Relaxed structures from a DFT study of Ga on Si's site near the interface of Si3N4 on the polar faces of GaN

They can include metastable forms and reference structures, such as a clean host or a free molecule. Learned potentials proposed many of the starting structures, and made any amorphous part.

A periodic cell (Ga151H42N292Si99, net moment 1 μB), relaxed in HSE06:
584
Lattice="11.0371 11.4701 0 -11.9201 11.4701 0 -0.2932 -0.2245 23.9293" pbc="T T T"
H -4.231 10.298 0.023
H 7.254 10.297 0.021
N 9.722 12.705 0.442
N 0.032 6.633 0.535
N -1.761 12.705 0.455
N -0.413 18.104 0.542
N -2.292 4.409 0.683
N -2.739 15.879 0.686
N 0.765 3.569 0.83
N 2.167 8.86 0.834
N -0.94 9.64 0.789
N -7.174 11.089 0.774
N 4.307 11.088 0.778
N -4.925 13.436 0.814
N 6.555 13.438 0.814
N -8.079 14.186 0.834
N 3.4 14.188 0.844
N 0.32 15.041 0.841
N -5.787 16.452 0.761
N 5.699 16.456 0.772
N 1.726 20.328 0.838
N -1.38 21.108 0.791
N 3.058 5.778 0.88
N -3.171 7.36 0.929
N -6.212 8.08 0.902
N 5.268 8.079 0.897
N -10.233 11.904 0.857
N 1.245 11.906 0.857
N 2.617 17.248 0.885
N -3.613 18.829 0.93
N -4.061 10.402 1.01
N 7.421 10.404 1.009
Ga -2.249 10.972 1.325
Ga 9.234 10.974 1.32
Ga -3.184 13.974 1.261
Ga 8.3 13.972 1.254
Ga 0.406 1.683 1.359
Ga -0.524 4.877 1.412
Ga 4.755 6.262 1.415
Ga 1.782 7.031 1.365
Ga -1.342 7.843 1.35
Ga 0.841 10.185 1.393
Ga -5.39 11.741 1.45
Ga 6.092 11.743 1.449
Ga -0.036 13.155 1.366
Ga -6.228 14.644 1.409
Ga 5.254 14.646 1.413
Ga -0.971 16.349 1.419
Ga 4.314 17.734 1.423
Ga 1.341 18.501 1.37
Ga -1.785 19.313 1.356
Ga 0.401 21.654 1.395
Ga 2.585 4.084 1.463
Ga -3.626 5.565 1.464
Ga -7.561 9.34 1.496
Ga 3.919 9.337 1.493
Ga -8.543 12.373 1.452
Ga 2.936 12.374 1.454
Ga 2.143 15.557 1.472
Ga -4.075 17.035 1.46
Ga -4.478 8.615 1.565
Ga 7.001 8.617 1.562
N 0.355 1.742 3.336
N -0.511 4.832 3.333
N 1.691 7.088 3.349
N -1.373 7.846 3.31
N -2.26 10.938 3.3
N 9.221 10.939 3.299
N -0.087 13.213 3.34
N -3.123 13.976 3.273
N 8.358 13.976 3.271
N -0.954 16.303 3.34
N -1.813 19.316 3.316
N 2.57 3.998 3.404
N -3.601 5.55 3.383
N 4.818 6.315 3.383
N -7.568 9.363 3.414
N 3.911 9.362 3.41
N 0.814 10.123 3.363
N -5.387 11.665 3.402
N 6.095 11.666 3.4
N -8.443 12.417 3.403
N 3.035 12.418 3.403
N -6.265 14.73 3.368
N 5.214 14.732 3.372
N 2.128 15.471 3.412
N -4.044 17.019 3.38
N 4.375 17.787 3.391
N 1.25 18.559 3.355
N 0.374 21.592 3.367
N -4.475 8.612 3.467
N 7.005 8.612 3.464
Ga 0.803 3.509 3.996
Ga -2.265 4.268 3.983
Ga 3.026 5.803 3.974
Ga -0.053 6.6 4.013
Ga -3.126 7.335 4.021
Ga 2.122 8.86 4.018
Ga -0.95 9.646 3.976
Ga -4.024 10.427 4.011
Ga 7.458 10.427 4.008
Ga -10.237 11.921 3.985
Ga 1.241 11.921 3.985
Ga -1.829 12.707 3.994
Ga 9.651 12.707 3.993
Ga -4.908 13.464 3.96
Ga 6.573 13.466 3.958
Ga -8.018 14.202 4.027
Ga 3.461 14.204 4.029
Ga 0.361 14.98 4.001
Ga -2.709 15.738 3.986
Ga -5.817 16.497 4.021
Ga 5.663 16.5 4.025
Ga 2.583 17.276 3.985
Ga -0.493 18.071 4.02
Ga -3.568 18.803 4.019
Ga 1.682 20.331 4.025
Ga -1.389 21.117 3.979
Ga -6.248 8.083 4.063
Ga 5.232 8.081 4.055
Ga -7.134 11.156 4.059
Ga 4.346 11.157 4.051
N -2.264 4.271 5.934
N 3.025 5.797 5.937
N -0.954 9.643 5.932
N -4.911 13.452 5.931
N 6.567 13.454 5.93
N -2.704 15.74 5.937
N -1.392 21.114 5.938
N -1.386 1.22 5.956
N 0.809 3.507 5.95
N -0.07 6.577 5.956
N -3.137 7.341 5.96
N -6.25 8.092 5.996
N 5.231 8.088 5.986
N -9.347 8.871 5.972
N 2.131 8.869 5.964
N -4.025 10.41 5.96
N 7.456 10.411 5.959
N -7.134 11.155 6
N 4.347 11.156 5.992
N -10.232 11.924 5.958
N 1.246 11.925 5.956
N -1.829 12.69 5.954
N -8.016 14.208 5.976
N 3.462 14.211 5.977
N 0.368 14.978 5.954
N -5.803 16.497 5.961
N 5.675 16.5 5.966
N 2.581 17.272 5.95
N -0.506 18.049 5.966
N -3.575 18.809 5.959
Ga 0.38 1.728 6.62
Ga -2.716 2.49 6.586
Ga 2.578 4.018 6.595
Ga -0.5 4.784 6.59
Ga -3.594 5.55 6.568
Ga 4.785 6.293 6.594
Ga 1.711 7.073 6.577
Ga -1.376 7.875 6.601
Ga -4.474 8.623 6.584
Ga 7.006 8.62 6.575
Ga -7.583 9.367 6.615
Ga 3.899 9.366 6.598
Ga -10.669 10.147 6.619
Ga 0.805 10.145 6.609
Ga -2.265 10.909 6.613
Ga 9.216 10.908 6.612
Ga -5.359 11.675 6.605
Ga 6.12 11.675 6.597
Ga -8.473 12.431 6.62
Ga 3.008 12.431 6.612
Ga -0.065 13.198 6.62
Ga -3.157 13.956 6.592
Ga -6.245 14.707 6.592
Ga 5.233 14.71 6.594
Ga 2.135 15.49 6.601
Ga -0.94 16.255 6.594
Ga -4.035 17.018 6.566
Ga 4.343 17.766 6.604
Ga 1.272 18.551 6.597
Ga -1.816 19.344 6.603
N -2.722 2.492 8.54
N -0.49 4.784 8.541
N -3.6 5.561 8.505
N 4.789 6.279 8.539
N 1.714 7.066 8.513
N -1.372 7.899 8.548
N -4.481 8.625 8.527
N 7 8.622 8.518
N 3.902 9.35 8.532
N -3.159 13.958 8.544
N -6.251 14.698 8.542
N 5.226 14.702 8.546
N -0.927 16.255 8.546
N -4.039 17.029 8.502
N 1.277 18.552 8.539
N 0.386 1.723 8.592
N 2.578 4.009 8.552
N -6.691 6.283 8.552
N -7.586 9.351 8.553
N -10.663 10.14 8.588
N 0.812 10.136 8.574
N -2.269 10.907 8.567
N 9.214 10.904 8.573
N -5.371 11.659 8.563
N 6.108 11.659 8.559
N -8.475 12.429 8.573
N 3.012 12.43 8.564
N -0.057 13.194 8.589
N 2.135 15.482 8.56
N -1.809 19.368 8.552
Ga -2.275 4.296 9.131
Ga -0.056 6.596 9.132
Ga -3.144 7.351 9.125
Ga -6.243 8.078 9.145
Ga 5.237 8.072 9.132
Ga -2.714 15.761 9.131
Ga -0.494 18.064 9.141
Ga -3.584 18.818 9.12
Ga -1.393 1.224 9.193
Ga 0.834 3.509 9.236
Ga -5.35 5.012 9.161
Ga 3.014 5.789 9.191
Ga 2.139 8.838 9.172
Ga -9.344 8.854 9.222
Ga -4.032 10.396 9.209
Ga 7.442 10.391 9.188
Ga -7.157 11.137 9.179
Ga 4.32 11.131 9.169
Ga 1.267 11.905 9.248
Ga -1.834 12.685 9.212
Ga -4.926 13.441 9.197
Ga 6.551 13.443 9.189
Ga -8.022 14.212 9.213
Ga 3.455 14.212 9.213
Ga 0.391 14.975 9.24
Ga -5.792 16.478 9.154
Ga 2.572 17.263 9.203
Ga -0.944 9.68 9.286
Ga -10.215 11.906 9.275
Ga -1.374 21.143 9.282
N -3.135 7.37 11.041
N -3.572 18.841 11.034
N -1.419 1.239 11.135
N -2.283 4.332 11.057
N -5.337 4.975 11.116
N 3.01 5.787 11.138
N -0.065 6.625 11.053
N -6.233 8.036 11.082
N 5.254 8.03 11.066
N 2.162 8.788 11.105
N -7.202 11.086 11.109
N 4.281 11.075 11.107
N -2.718 15.802 11.054
N -5.776 16.441 11.104
N -0.499 18.095 11.062
N 0.828 3.522 11.233
N -9.333 8.824 11.18
N -4.05 10.39 11.169
N 7.426 10.387 11.162
N -10.212 11.888 11.249
N 1.281 11.883 11.211
N -1.847 12.701 11.151
N -4.923 13.423 11.164
N 6.549 13.422 11.16
N -8.023 14.216 11.166
N 3.453 14.213 11.171
N 0.387 14.984 11.243
N 2.563 17.26 11.152
N -0.94 9.741 11.303
N -1.368 21.204 11.316
Ga -0.519 4.86 11.648
Ga -2.708 2.558 11.701
Ga -3.606 5.62 11.72
Ga -6.681 6.243 11.709
Ga 4.802 6.236 11.701
Ga -1.386 7.902 11.726
Ga -4.479 8.586 11.704
Ga 6.999 8.575 11.702
Ga -7.545 9.278 11.747
Ga 3.922 9.258 11.722
Ga -5.445 11.619 11.738
Ga 6.028 11.617 11.719
Ga -3.139 14.022 11.708
Ga -0.959 16.327 11.652
Ga -4.047 17.083 11.707
Ga -1.828 19.358 11.732
Ga 0.354 1.705 11.84
Ga 1.675 7.037 11.795
Ga 3.039 12.407 11.848
Ga -0.076 13.152 11.825
Ga -6.253 14.674 11.775
Ga 5.221 14.677 11.77
Ga 1.235 18.515 11.819
Ga 2.609 4.04 11.917
Ga 0.937 10.069 11.895
Ga 9.127 10.994 11.854
Ga -8.439 12.421 11.86
Ga 2.161 15.507 11.921
Ga -10.55 10.1 12.001
Ga -2.373 11.014 11.984
H 0.211 1.519 13.386
H -8.262 12.57 13.439
H 3.252 12.571 13.438
H -0.106 12.918 13.394
N -2.542 2.948 13.555
N -0.682 5.191 13.585
N -3.386 5.777 13.639
N -6.471 6.081 13.609
N 5.033 6.07 13.598
N -1.471 7.821 13.632
N -4.497 8.263 13.596
N 6.99 8.268 13.595
N -5.88 11.45 13.56
N 5.654 11.483 13.56
N -2.947 14.422 13.556
N -1.113 16.664 13.592
N -3.827 17.243 13.617
N -1.919 19.28 13.632
N 1.406 7.104 13.731
N 4.09 8.636 13.715
N -7.418 8.665 13.745
N 1.692 9.782 13.709
N 0.962 18.594 13.744
N 2.95 4.27 13.796
N 2.492 15.72 13.811
N -2.961 11.51 13.861
N 8.577 11.47 13.943
N -6.354 14.582 13.87
N 5.12 14.588 13.883
H -0.014 4.529 14.005
N -9.914 9.806 13.96
H -0.446 16.002 14.001
Si -2.322 4.569 14.081
Si -3.071 7.419 14.149
H -7.201 9.604 14.112
H 4.289 9.577 14.083
H -5.384 14.826 14.095
H 6.089 14.846 14.099
Si -2.766 16.04 14.075
Si -3.514 18.877 14.146
Si -5.983 7.592 14.196
Si 5.508 7.58 14.186
Si -0.212 6.825 14.257
Si -0.656 18.302 14.267
Si 2.401 8.339 14.41
H -0.039 14.125 14.43
Si -7.364 16.094 14.355
Si 4.094 16.104 14.359
H 0.459 2.652 14.466
H 9.316 10.973 14.489
Si 1.946 19.804 14.48
Si -4.509 11.174 14.567
Si 6.956 11.178 14.623
Si -6.307 12.785 14.596
Si 5.168 12.807 14.595
Si -3.095 13.115 14.644
Si 8.397 13.184 14.719
Ga 0.867 10.599 15.023
N 0.558 3.397 15.158
N 0.098 14.812 15.174
Si 2.18 3.91 15.267
H -1.783 10.474 15.32
Si -10.578 10.593 15.253
N -4.676 12.836 15.28
N 6.816 12.842 15.297
Si 1.72 15.357 15.281
N -10.398 12.269 15.512
N -2.267 4.324 15.747
N 1.01 12.358 15.712
N -2.725 15.838 15.744
N -1.244 22.112 15.679
N -0.907 10.691 15.788
N -1.373 1.836 15.91
N -5.775 7.633 15.909
N 5.674 7.65 15.902
N -2.989 7.893 15.856
N -4.891 10.177 15.907
N 6.593 10.171 15.929
N -7.271 11.935 15.915
N 4.22 11.931 15.928
N -1.893 13.325 15.935
N -8.559 14.211 15.852
N 2.9 14.182 15.873
N -3.459 19.316 15.857
N -0.384 6.792 16.011
N -0.835 18.253 16.018
N 2.773 8.132 16.144
N -7.216 16.293 16.088
N 4.232 16.285 16.09
Si -0.858 3.459 16.172
N -8.671 8.027 16.172
Si -1.352 14.941 16.172
Si -0.096 0.8 16.281
Si -8.899 12.647 16.282
H -2.856 16.641 16.34
H -2.421 5.114 16.357
N 1.954 5.264 16.394
Si -4.442 8.601 16.429
Si 7.029 8.578 16.435
Si -0.656 12.334 16.415
Si 2.623 12.63 16.385
N 1.485 16.698 16.409
Si -1.657 7.592 16.9
Si -7.096 7.922 16.898
Si 4.348 7.944 16.885
N -10.185 10.02 16.893
Si -6.2 10.865 16.902
Si 5.292 10.863 16.929
Si -2.118 19.054 16.898
N 1.335 10.23 16.952
Si -7.387 14.804 16.982
Si 4.079 14.809 16.998
H -5.512 13.512 17.054
H 5.962 13.525 17.068
Si 3.447 5.386 17.199
Si 0.498 5.753 17.15
Si 2.982 16.864 17.206
Si 0.033 17.212 17.16
Si -0.799 21.664 17.298
Si -0.296 10.235 17.387
N -7.226 9.571 17.517
N 4.258 9.588 17.536
N -0.406 4.219 17.611
Si -8.96 9.158 17.595
Si 2.52 9.24 17.582
N -0.871 15.67 17.618
N -6.232 13.82 17.715
N 5.238 13.824 17.726
H -4.662 6.056 17.838
H -5.115 17.531 17.843
N -1.121 8.923 17.949
N -9.336 12.829 17.927
N -1.616 20.382 17.938
N -0.142 0.31 18.003
N 2.208 12.818 18.014
N -2.073 6.448 18.09
N 4.04 6.71 18.082
N -4.388 8.769 18.149
N 7.084 8.77 18.149
N -0.601 11.816 18.08
N -2.522 17.904 18.092
N 3.616 18.163 18.1
N 3.5 4.003 18.203
N -5.073 11.587 18.172
N 6.415 11.594 18.178
N 3.049 15.477 18.214
H -9.878 12.087 18.342
H 1.694 12.069 18.446
N 0.606 6.747 18.583
N 0.158 18.209 18.59
H -3.207 13.616 18.727
H 8.315 13.614 18.655
Si -3.544 5.999 18.793
Si -3.995 17.468 18.796
Si -4.118 10.359 18.878
Si 7.376 10.359 18.878
Si -9.246 14.2 18.938
Si -1.41 3.892 19.049
Si 2.238 14.222 18.986
N -1.821 2.21 19.117
Si -6.018 12.747 19.145
Si -1.872 15.361 19.063
Si 5.477 12.749 19.158
N -2.294 13.681 19.164
N -3.117 4.433 19.334
N -9.369 8.842 19.33
N 2.103 8.865 19.315
N -3.572 15.903 19.338
Si -1.107 0.685 19.419
Si -0.905 6.515 19.376
Si -1.357 17.986 19.379
N -2.508 10.664 19.514
N 8.982 10.673 19.499
Si -1.586 12.162 19.49
Si -1.809 20.768 19.637
Si -4.977 8.124 19.714
Si 6.5 8.127 19.712
Si -1.371 9.297 19.652
Si 4.272 6.283 19.808
Si 3.833 17.746 19.823
Si 1.608 7.274 19.922
Si 1.16 18.734 19.936
N 1.303 3.035 19.966
N -6.94 11.403 19.95
N 4.539 11.422 19.956
N 0.842 14.504 19.979
N -0.544 4.98 20.075
N -8.104 13.762 20.119
N -0.998 16.45 20.081
N -3.979 6.861 20.245
N 3.355 13.79 20.182
N -6.497 16.378 20.169
N 4.987 16.377 20.182
N -4.424 18.335 20.247
N 2.566 5.869 20.263
N -1.582 7.773 20.319
N -6.584 7.923 20.264
N 4.892 7.93 20.256
N -4.843 9.751 20.316
N 6.639 9.757 20.313
N 2.119 17.329 20.273
N -2.026 19.247 20.319
Si -4.363 4.057 20.435
N -5.525 13.954 20.358
N 5.96 13.958 20.363
Si -4.815 15.52 20.436
N -9.778 11.79 20.503
N 1.699 11.793 20.526
Si 1.13 4.663 20.609
N -0.024 9.896 20.588
Si -9.756 10.063 20.571
Si 1.723 10.067 20.578
Si 0.673 16.133 20.621
N -0.464 21.36 20.584
Si -6.696 9.741 20.797
Si 4.786 9.747 20.796
Si -8.144 12.201 20.798
Si 3.335 12.212 20.816
Si -7.026 14.837 20.752
Si 4.466 14.843 20.781
N -0.484 0.937 21.136
Si 1.136 1.603 21.051
H -0.38 10.699 21.119
Si 0.69 13.075 21.072
H -0.821 22.172 21.1
N -0.93 12.401 21.172
Si -2.788 7.37 21.47
N 0.7 7.365 21.539
H 0.153 8.222 21.494
Si -3.231 18.845 21.469
N 0.251 18.832 21.548
H -0.292 19.692 21.497
N -8.336 9.887 21.664
N 3.147 9.891 21.662
Si -4.218 10.091 21.915
Si 7.265 10.095 21.912
N -4.108 4.306 22.173
N -3.55 11.75 22.158
N 7.931 11.751 22.15
N -4.557 15.773 22.173
N 0.777 4.832 22.318
N -3.278 8.742 22.318
N 8.198 8.745 22.32
N 0.325 16.304 22.328
N -1.93 6.027 22.358
N -5.948 10.146 22.398
N 5.534 10.15 22.395
N -7.402 15.103 22.41
N 4.094 15.107 22.437
N -2.38 17.5 22.363
Si -1.667 1.258 22.505
N 1.679 2.303 22.535
N -1.352 3.033 22.522
H -4.357 12.292 22.482
H 7.132 12.291 22.495
N -7.844 12.407 22.472
N 3.637 12.408 22.489
Si -2.118 12.73 22.533
N 1.238 13.781 22.548
N -1.799 14.504 22.534
H -5.975 6.121 22.572
H 5.488 6.115 22.562
Si -0.164 6.236 22.64
Si -0.614 17.709 22.648
Si -2.503 4.396 22.838
Si -2.953 15.868 22.841
Si -6.134 16.189 22.94
Si 0.384 3.354 23.039
Si -7.424 10.827 22.954
Si 4.059 10.827 22.96
Si -8.49 13.874 23.042
Si 5.358 16.196 22.954
Si 2.993 13.88 23.054
Si -0.063 14.827 23.051
H 1.929 8.636 23.744
H -1.305 9.4 23.7
H 1.488 20.105 23.748
H -1.743 20.867 23.702
H -3.517 7.29 23.849
H -6.466 7.907 23.814
H 5.016 7.907 23.809
H -3.955 18.76 23.85
